Crystal & System & Functional & Remark & Activation energy from the adsorbed reactant [eV] \\
\hline
bond-breaking step Rh(CH₂CHCH₂)₃* → Rh(CH₂CHCH₂)₂(CH₂CHCH)* + hydrogen adatom on rhodium (111) with a preadsorbed CH₂CHCH₂ density of 3.2 nm⁻² & in-plane cell area 1.57 nm² & RPBE//rev-vdW-DF2 & the reactant is unbound in this method, so this means little & 2.97 \\
H-transfer step from adsorbed CH₃C(C)CC(CH₂)CH₂ to the Ru(10-15) surface, CH₃C(C)CC(CH₂)CH₂* → CH₃C(C)CC(CH)CH₂* + H* & - & r2SCAN+rVV10//rev-vdW-DF2 & the same calculation in rev-vdW-DF2 missed its lab check & 0.62 \\